DFT results

r²SCAN+rVV10 predicts that orthorhombic NbS<sub>5</sub> (#63) has a volume per atom of 21.1 Å3/atom. HSE06+D3 gives Cu2HgSnTe2Se2 (C2, #5) a volume per atom of 26.2 Å3/atom. r²SCAN gives Fe5Si (Immm) a volume per atom of 11.4 Å3/atom. r²SCAN gives Pt5Zn2Si (Pbam) a volume per atom of 14.4 Å3/atom. r²SCAN predicts that Tl2GeS3 (P-1) has a volume per atom of 27.8 Å3/atom. r²SCAN predicts that monoclinic Ca<sub>11</sub>Fe<sub>2</sub>N<sub>10</sub> (#8) has a volume per atom of 17.4 Å3/atom. HSE predicts that trigonal CaZn<sub>2</sub>N<sub>2</sub> (#164) has a volume per atom of 12.3 Å3/atom. r²SCAN+rVV10 gives Er3CuSnS7 (P63) a volume per atom of 20.5 Å3/atom.